Calculated properties

[r2SCAN+rVV10] Sr5LaTe6 (No. 12): density of states at the Fermi level with spin-orbit coupling = 0.25 per eV per atom
[r2SCAN+rVV10] PdTeI2 (No. 2): ∂E_g/∂p = -442 meV/GPa, calculated dE_g/d ln V = 7.38 eV, bulk modulus B = 16.7 GPa
[hybrid DFT (HSE06)] AmGeO (R-3m): calculated smallest direct band-gap energy E_g,dir = 1.52 eV
[DFT (r2SCAN)] V3Cr2Co (No. 123): shortest V–Cr distance = 2.51 angstrom, shortest V–Co distance = 2.52 angstrom
[DFT (r2SCAN)] CrRu4Al3 (No. 139): density of states at the Fermi level = 0.45 per eV per atom
[DFT (r2SCAN)] SrAuIn2 (No. 63): wavelength of the reflectance dip = 630 nm, reflectivity at the dip wavelength = 55 %
[DFT (r2SCAN)] Ra2CdWO6 (No. 225): valence-band separation E_v1 − E_v2 = 0.00 eV
[DFT (r2SCAN)] TaRuAs (No. 187): Re ε_r at 633 nm wavelength = 18, imaginary part of the dielectric function at 633 nm = 18
[r2SCAN+rVV10] GeTeSe (No. 25): volume per atom = 29 Å3/atom
[DFT (r2SCAN)] MnPt12Zn3 (No. 123): partial DOS of Mn 3d states at E_F per eV and Mn atom = 0.26, partial DOS of Pt 5d states at E_F per eV and Pt atom = 0.82, partial DOS of Zn 3d states at E_F per eV and Zn atom = 0.015
[r2SCAN+rVV10] La2NiAs (No. 63): density of states at the Fermi level = 0.61 per eV per atom
[DFT (r2SCAN)] Sc2Mn4Co3C3 (No. 15): 2p orbital population per C atom (occupied states) = 3.4, centre of gravity of the occupied C 2p states with respect to the Fermi energy = -4.48 eV